Zr3Br2Cl4 (P3m1) by r2SCAN+rVV10 → hole mass (in the ab plane) 0.45 m_e
rhombohedral KIO3 by DFT (r2SCAN) → hole mass (in the ab plane) 0.90 m_e, hole mass (along c) 0.65 m_e
Ca3Mn2O7 (I4/mmm) by r2SCAN+U → hole mass (in the ab plane) 2.5 m_e, hole mass (along c) 1.1 m_e
K3MnZr2Te6 (C2/m) by r2SCAN+rVV10 → hole mass (along b) 0.88 m_e, hole mass (at 2° from the normal to the bc plane) 10 m_e, hole mass (at 2° from c) 34 m_e
MgZn2BeO4 (I-42m) by DFT (r2SCAN) → hole mass (in the ab plane) 2.1 m_e, hole mass (along c) 2.2 m_e
BiMo2F11 (Ibam) by r2SCAN+U → hole mass (along b) 3.8 m_e, hole mass (along c) 7.2 m_e
Rb(NH3)2Cl (Ibam) by r2SCAN+rVV10 → hole mass (along a) 2.6 m_e, hole mass (along b) 3.4 m_e, hole mass (along c) 5.2 m_e
SrP2O6 (P-1) by DFT (r2SCAN) → hole mass (at 19° from b) 2.8 m_e, hole mass (at 14° from the normal to the ab plane) 5.6 m_e, hole mass (at 20° from the normal to the bc plane) 16 m_e
FeInNpO6 (P42nm) by r2SCAN+U → hole mass (in the ab plane) 22 m_e
TiSi2-type RuAl2 by DFT (r2SCAN) → hole mass (along a) 0.13 m_e, hole mass (along b) 0.29 m_e, hole mass (along c) 0.54 m_e
NH4Mg(HSO4)(SO4)·2H2O (P-1) by r2SCAN+rVV10 → hole mass (at 14° from b) 33 m_e, hole mass (at 16° from the normal to the ab plane) 40 m_e
Mg(NH3)(H5BN)2 (P21/c) by r2SCAN+rVV10 → hole mass (along b) 1.5 m_e, hole mass (at 5° from [10−1]) 14 m_e, hole mass (at 10° from [101]) 20 m_e